At the DFT (r2SCAN) level, half-Heusler CoZrAs (at 600 kelvin) shows a median MFP of heat-carrying phonons of 18 nm, a median phonon group velocity (heat-carrying modes) of 3.1 km s⁻¹ and a τ_median of heat-conducting phonons of 5.6 ps.
At the r2SCAN+rVV10 and r2SCAN level, Au2BaGeSe2S2 (C2, No. 5) shows a maximum e_33 over all directions of 0.19 C/m², a maximum longitudinal piezoelectric strain constant of 5.9 pC/N, a magnitude of d_h of 0.3 pC/N, an effective g_33 along the optimum direction of 46.6 mV m/N, a highest electromechanical coupling constant K² (thickness mode) of 0.6 % and a maximum squared thickness-shear coupling factor of 2.4 %.
According to r2SCAN+rVV10 and r2SCAN, NH4NaPO3F·H2O (Pc, No. 7) has a maximum e_33 over all directions of 0.26 C/m², a maximum longitudinal piezoelectric strain constant of 6.0 pC/N, a maximum piezoelectric strain constant in shear of 10.6 pC/N, a magnitude of d_h of 2.7 pC/N, an effective g_33 along the optimum direction of 140 mV m/N and a highest electromechanical coupling constant K² (thickness mode) of 2.5 %.
At the r2SCAN with spin–orbit coupling level, Ag2MgSnTe4 (I-4) (remark: The undoped crystal's own electrons and holes change the coefficient by 10 μV/K or more up to 10¹⁸ per cm³ at 600 K and up to 10¹⁹ at 900 K, and the second set's often at heavier doping and lower temperature too. Those values, of which some even have their sign reversed, hang on the gap, and on giving electrons and holes the same relaxation time. r2SCAN usually makes a gap too narrow. HSE06 gives these bands a gap of 0.89 eV) shows an undoped thermopower at room temperature with ∇T along a of -550 μV/K, an undoped thermopower at 600 K with ∇T along a of -240 μV/K, an undoped thermopower at 900 K with ∇T along a of -141 μV/K, a Seebeck coefficient S_c of the undoped material at room temperature of -434 μV/K, a Seebeck coefficient S_c of the undoped material at 600 K of -164 μV/K and a Seebeck coefficient S_c of the undoped material at 900 K of -32 μV/K.